DFT results

We ran r²SCAN on ZnPtHfSc (F-43m, #216) and found that its states at the Fermi level per eV per atom of its element (Sc 3d) is 0.98, its states at the Fermi level per eV per atom of its element (Hf 5d) is 1.26, its states at the Fermi level per eV per atom of its element (Pt 5d) is 0.40 and its states at the Fermi level per eV per atom of its element (Zn 3d) is 0.014.